Simulation summary

1. 4H-carborundum [P63mc], copper dopant on a carbon site (Cu_C), 4H polytype, quasi-cubic (k) C site, neutral, 3 unpaired electrons: r²SCAN + T-matrix (remark: not checked against measurements; leaves out scattering by the defect's spin or reorientation) resonant phonon-scattering frequency 4.2 THz